Calculated properties

Ti3RhC2 (P63/mmc), (10-11) surface by LDA -> surface energy γ 2.61 J m-2
orthorhombic ThFe2Co3 (Cmmm) by r2SCAN -> cell volume per atom 14.8 A^3/atom
trigonal SrAs2O6 (P-31m) by derived from diffusion Monte Carlo on cohesion (with LDA's fixed nodes) and from the RPA on formation and cohesion (on r2SCAN's orbitals) -> RPA underestimation of the cohesive energy 0.20 eV atom⁻¹
rhombohedral Hf4TiC5 (R-3m) by r2SCAN -> magnetic moment 0.00 μB/atom
monoclinic Ca3Si2As4 (P21/c) by HSE06 -> theoretical energy band gap 1.43 eV
YCoC (P42/mmc) by r2SCAN -> E_f -0.37 eV atom⁻¹
LiMoN2 (R3m) by r2SCAN (remark: the magnetic order is undecided) -> largest atom-resolved magnetic moment 0.12 μ_B, saturation magnetisation μ_0M_s 0.09 T, abs(P(EF)) 32 %, lowest energy among non-FM spin configurations, referenced to FM 2 meV per magnetic atom
orthorhombic Rb2ZnH4 (Pnma) by r2SCAN -> magnetic moment 0.00 μB/atom
Sn3S4 (C2/m), (001) surface by r2SCAN+rVV10 -> surface energy γ 0.22 J m-2
Ca5Se4S (Immm) by HSE06 -> theoretical minimum vertical gap between the valence and conduction bands 3.31 eV
rhombohedral Mn3GeO6 (R3) by r2SCAN -> density ρ 5.42 g/cm^3, signed distance to the hull of all other phases (positive above) 27 meV per atom, atomization energy per atom 5.04 eV atom⁻¹
orthorhombic Sc4SbS3 (Cmmm) by r2SCAN -> shear modulus 56 GPa, Young modulus 141 GPa